First-principles data

Within PBEsol, a (010) film of Ag2 Fe1 La5 (~12 Å thick, indexed on the ordered crystal's axes) is found to have a work function of 3.06 eV. Within PBEsol, the Al1 As4 B3(11-20) surface in R3m (3.5 Å thick film) is found to have an electron affinity of 4.13 eV. Within r2SCAN, a neutral Ni vacancy in CeNiSb2 in P4/nmm (32-atom cell) is found to have a mean outward shift of the defect site's first shell of neighbours of -0.053 Å and a largest shift of a host atom of 0.056 Å. Within HSE06, the scheelite-type cesium pertechnetate(1 0 0) surface (9.0 Å thick film) is found to have a mean distance to the nearest neighbour of 1.909 Å, a distance between the film's outermost nuclei of 8.862 Å and a shortest distance between two atoms of 1.665 Å. The V_Mg^0 defect in Au9 Mg2 Zn1 in P4/mmm (24-atom host supercell) was studied in r2SCAN, where its density of states within about 0.4 eV of the Fermi level equals 0.288 states/eV per atom. Within MACE-MPA-0 (machine-learned potential), the V_Mg^0 defect (site 3 of 5) in ordered Mg7In0.5Ga0.5 in P4/mmm (pure-element reservoirs, 64-atom supercell) is found to have a formation energy of 0.53 eV. Within PBEsol, the (100) surface of In3PAs2 in Imm2 (6.4 Å film) is found to have an electron affinity of 4.60 eV. The Pb_Bi defect in Ag1 Bi1 Yb1 in P63mc (1 out of 12) was studied in r2SCAN (remark: doubtful: the average over energy may be far from the value at the Fermi level itself, and can even change the other way), where its density of states within about 0.4 eV of the Fermi level equals 4.556 states/eV per atom.